Simulation summary

PBE predicts that a calcium ruthenium trioxide(100) slab (Pnma, No. 62) (8.3 Å thick film) has a work function φ of 4.4 eV.

r²SCAN gives the (110) surface of V2MoRu (Fm-3m) (6.4 Å film) an average nearest-neighbour interatomic distance of 2.551 angstrom, a vertical distance between the film's topmost and bottommost nuclei of 4.224 angstrom and a minimum interatomic distance of 2.542 angstrom.

PBEsol gives t-hafnium dioxide a frequency of the highest optical mode at Γ in the computed cell of 701.9 1/cm.

PET-MAD-S 1.6+D3(BJ) (machine-learned potential) gives a neutral Se-on-Mo antisite (next to 6 S) in WMo3S4Se4 (P3m1) (36-atom cell, from the pure elements) an E_form of 5.8 eV.

SevenNet-l3i5+D3(BJ) (machine-learned potential) predicts that a neutral gallium antisite on the indium site (4-fold site) in Al1 Ga1 In2 O6 (P1, No. 1) (30-atom supercell, elemental reference states) has an E_form of -1.3 eV.

LDA predicts that an indium gallium zinc oxide(11-20) slab (R3m, No. 160) (8.2 Å thick film) has a CBM depth below vacuum of 4.9 eV.

r2SCAN+rVV10 gives a neutral vacancy on the carbon sublattice in rock-salt titanium monocarbide (Fm-3m, No. 225) (32-atom host supercell) a density of electronic states g(E) within roughly 0.4 eV on either side of the Fermi level of 0.204 states/eV per atom.

PBE gives a rock-salt titanium mononitride(001) slab (10.5 Å thick film) (remark: doubtful: it includes the strain energy of another functional's geometry) a surface energy per unit area of 1.1 J/m2.

r2SCAN+rVV10 gives a sheet of Hf1 S1 Se2 Te1 Zr1 (remark: doubtful: it includes the strain energy of another functional's geometry) a mixing energy relative to isostructural Hf2SSe2Te and Zr2SSe2Te sheets of -0.400 meV per atom.

PBEsol predicts that a rock-salt magnesium selenide(110) slab (Fm-3m, No. 225) (5.8 Å thick film) (remark: doubtful: it includes the strain energy of another functional's geometry) has a surface energy per unit area of 1.1 J/m2.

PBEsol gives an ordered Mg0.5Zn0.5Te(11-20) slab (P3m1, No. 156) (8.8 Å thick film) a CBM depth below vacuum of 3.4 eV.

r²SCAN gives germanium incorporated on the arsenic sublattice in Al1 As1 In2 P2 (P3m1, No. 156) (sublattice concentration 1/4) (remark: doubtful: the moment doesn't fit the electron count, so bands are partly filled on this k-mesh) a M_tot per cell of 0.556 Bohr magnetons and a largest single-site spin moment (m_max) of 0.106 Bohr magnetons.

PBEsol predicts that a (0001) film of Mg3 Sn1 (ca. 10 Å thick, outermost magnesium exchanged for cadmium) has a density of electronic states g(E) within roughly 0.2 eV on either side of the Fermi level of 0.382 states/eV per atom.

PBEsol predicts that CuAu-I ordered InGaAs2 (P-4m2) has a lattice constant a of 4.152 angstrom and a cell parameter along the c axis of 5.912 angstrom.

PET-OMAD-S (machine-learned potential) predicts that a Bi1 Br1 Cd1 O2(010) slab (P21/m, No. 11) (4.2 Å thick film) has a surface energy per unit area of 0.4 J/m2.

PBEsol gives Bi substituting for Si in GeSiS4 (I-4) (1 in 5) a theoretical largest eigenvalue gap in the neighborhood of the Fermi level of 1.386 eV and a theoretical gap between the highest occupied and lowest unoccupied levels of 0.176 eV.